Simulation summary

the reaction (MeCp)* → cyclo[C(CH2)CHCHCHCH]* + H* on Si-terminated HfSi(210) (axes b < c < a) was studied in harmonic transition-state theory on optB88-vdW//rev-vdW-DF2 (remark: the same calculation in rev-vdW-DF2 missed its lab check on barriers), where its log₁₀ of the forward rate constant k_f (s⁻¹) at 200 °C equals 2.0, its log₁₀ of the forward rate constant k_f (s⁻¹) at 300 °C equals 3.8, its log₁₀ of the forward rate constant k_f (s⁻¹) at 400 °C equals 5.1 and its log10 of the backward rate constant in site⁻¹ s⁻¹ at 300 °C and unit coverages equals 6.7.
inward diffusion of Si at the N-terminated ε-TaN(10-11) surface (1.2 Si atoms/nm², from the most stable surface site to the most stable site 2.15–4.3 Å below the surface) was studied in BEEF-vdW + harmonic transition-state theory on rescaled rev-vdW-DF2 geometries and vibrations (remark: not checked against measurements; the saddle leads to a state with a displaced host atom), where its common logarithm of the first-order rate constant (s⁻¹) at 200 °C equals -75.7, its common logarithm of the first-order rate constant (s⁻¹) at 300 °C equals -60.3 and its common logarithm of the first-order rate constant (s⁻¹) at 400 °C equals -49.6.
Within HSE06 ΔSCF on r²SCAN+rVV10 geometries, an N atom (bonded to 2 H and C, and to Ti of the surface) of intact adsorbed BuNH2 on hydroxylated anatase TiO2(001), with 4.7 terminal OH per nm² (coverage 0.78 per nm²) (remark: the real surface's full reconstruction is left out; at best metastable, as a reacted form is lower) is found to have a BE(N 1s) relative to E_vac of the surface prior to adsorption (single-line experimental calibration) of 405.42 eV.
Within r²SCAN ΔSCF on r²SCAN+rVV10 geometries, a C atom (bonded to 3 H and Ga; one of 3 alike) of intact adsorbed GaMe3 on amorphous Si3N4 with 4.3 F and 4.3 NH per nm² (coverage 0.86 per nm²) (remark: not checked against measurements; one small patch, and a learned potential made the glass; the surface is metastable, as it has a lower form) is found to have a C 1s XPS chemical shift vs. gas-phase Ga(CH3)3 (C bonded to 3 H and Ga) of -1.65 eV, a carbon 1s initial-state core-level shift relative to C bonded to 3 H and Ga in gaseous GaMe3 of -0.69 eV and a C 1s core-level shift, final-state (screening) term, referenced to C bound to 3 H and Ga in gaseous Ga(CH3)3 of -0.96 eV.
the reaction MoCp(CO)(NO)* → Mo(CO)(NO)* + (Cp)* on Mo(111) was studied in r²SCAN+rVV10//rev-vdW-DF2 (remark: this method puts whole depositions too far uphill), where its reaction energy for separately adsorbed reactants and products equals -0.09 eV.
Interstitial Al in zinc-blende GaAs [F-43m] (charge +1) was studied in r²SCAN + T-matrix (remark: not checked against measurements; the defect's scattering is probably a little low; a charged defect's resonance can depend on the cell's size), where its lowest resonant phonon-scattering frequency, sharp or broad, from the scattering phase shifts equals 1.7 THz.
beta-phase Ga2O3(010), fluorinated and restructured, with terminal and bridging F, 2 F having replaced each of 0.7 O per nm² (surface unit cell of 1.37 nm²) was studied in rev-vdW-DF2//r²SCAN+rVV10 (remark: a rebuilt layer, which a real surface needn't reach), where its change in vacuum level on surface modification, aligned to the potential in the slab interior equals 0.09 eV.
a polar o-phase (Pca21) ZrO2 (001) film with 6 layers of metal ions and vacuum on both sides (c as the polar axis, each termination takes up 1 H2O per cell of area 27 Å², terminations named for their as-cleaved polarity) was studied in one-shot HSE06 on r²SCAN+rVV10 orbitals and geometries (remark: the same calculation in r2SCAN+rVV10 missed its lab check; the film left that phase as it relaxed, and what it became depends on the search; rough, as the bare film leaves this phase), where its energy of adsorption on the initially bare film, per H2O (negative when energetically favoured) equals -1.478 eV.
Within HISS + transition-state theory with r²SCAN prefactors, hydrogen interstitial (H_i) in amorphous Ga-Zn oxide with Ga:Zn = 1:5 (150-atom model no. 4) (remark: a learned potential made the glass; the activation energy is too high, to judge by measurements) is found to have a log10 of the frequency factor D_0 for diffusion in cm²/s, charge +1, 100–400 °C of -1.7.
Within HSE06-D3(BJ)//r²SCAN+rVV10, the reaction O-H* + Sn(iPr)(NMe2)3 → O-Sn(iPr)(NMe2)2* + HNMe2 (first ligand exchange) on (101) surface of α-cristobalite SiO2 with 4.9 Q³ silanols per nm² (1.63 nm² surface cell) (remark: not checked against measurements) is found to have an adsorption energy E_ads of the reactant (negative = exothermic) of -1.39 eV and a ΔE_rxn (separated reactants → separated products, best site found) of -1.68 eV.
The etch step *GeF + HCl(g) → *GeF-Cl + H (on 1 O) (HCl splitting its H-Cl bond) on fluorinated rutile-phase GeO2(110) carrying 5.6 on-top F and 5.6 bridging F per nm² (1.07 nm² supercell) was studied in rev-vdW-DF2//r²SCAN+rVV10 (remark: not checked against measurements; sensitive to the slab's thickness), where its adsorption energy E_ads before reaction (negative = exothermic) equals -0.23 eV.
An unsupported (10-10) film with a thickness of 1.2 nm, made of hexagonal NbSi2 [P6222] (17 atomic planes, both surfaces truncated at the Si plane 0.66 Å above the next Si plane, current in the [0001] direction at 300 K) was studied in PBEsol + non-self-consistent spin-orbit coupling on rescaled r²SCAN geometries (remark: not checked against measurements), where its conductance per unit width in the ballistic limit equals 4.99 G₀/nm, its area-specific ballistic conductance G_bal/A equals 0.323 ×10¹⁵ S/m², its ballistic conductance per area normalized to the bulk value equals 0.921 and its conductivity ratio σ/σ_bulk assuming equal, constant relaxation times equals 0.390.
Within HSE06 ΔSCF on r²SCAN+rVV10 geometries, a C atom (bonded to 3 H and Si; one of 3 alike) of intact adsorbed SiMe3Cl on amorphous HfO2 with 6.7 F per nm² (coverage 0.84 per nm²) (remark: its lab check passed, but had no case like this; one small patch, and a learned potential made the glass; the surface is metastable, as it has a lower form) is found to have a BE(C 1s) relative to E_vac of the surface prior to adsorption (single-line experimental calibration) of 290.51 eV.
An O atom (bonded to 3 Ga; 3.05 Å from the defect) at an O vacancy (charge 0; the missing O was bonded to 1 In and 2 Ga; nearest metals Ga at 1.2 Å, In at 2.2 Å, Ga at 2.6 Å, Ga at 2.8 Å and Ga at 3.5 Å) in non-crystalline In-Ga oxide of metal composition In:Ga = 1:2 was studied in r²SCAN (remark: such values missed their lab check; a learned potential made the glass), where its ¹⁷O quadrupolar coupling constant C_Q equals 5.69 MHz and its asymmetry η_Q of the quadrupole coupling tensor equals 0.19.
Within r²SCAN, an O atom (bonded to 1 Ga and 2 Zn; to 1 Ga and 3 Zn without the defect; 1.72 Å from the defect) at interstitial H (charge -1; as a hydroxyl; nearest metals Ga at 2.5 Å, Zn at 2.6 Å, Zn at 2.7 Å, Zn at 2.8 Å and Ga at 2.8 Å) in amorphous Ga-Zn oxide (Ga:Zn = 1:2) (remark: not checked against measurements; a learned potential made the glass; metals trap two of the electrons, and in HSE06 such forms are almost never as stable as charge +1; without the cell's charged background, about 0.2 eV higher per unit of positive charge; with the core hole its sign may differ) is found to have an O 1s binding energy shift without final-state effects, relative to the O average in the defect-free film of 0.03 eV and a ΔE_B(O 1s, initial state) with respect to the same site in the defect-free cell of -0.25 eV.
Within LAK on r²SCAN geometries, an O atom (bonded to 3 In and 1 Zn; 3.88 Å from the defect) at an O vacancy holding one H (charge -1; as H on metal; the missing O was bonded to 3 In and 1 Zn; nearest metals In at 1.8 Å, In at 2.1 Å, Zn at 2.2 Å, In at 2.3 Å and Ga at 3.2 Å) in amorphous 2:1:1 indium-gallium-zinc oxide (remark: such values missed their lab check; a learned potential made the glass; it may ionize in a larger cell; metals trap two of the electrons, and in HSE06 such forms are almost never as stable as charge +1) is found to have a ¹⁷O quadrupolar coupling constant C_Q of 3.09 MHz.